Sn$_4$Al$_2$Sr$_3$ (space group C2/m) | DFT (r2SCAN) | ΔE$_f$ -0.55 eV per atom
Al$_2$BeSe$_4$ (space group I$\bar{4}$) | DFT (r2SCAN) | ΔE$_f$ -0.99 eV per atom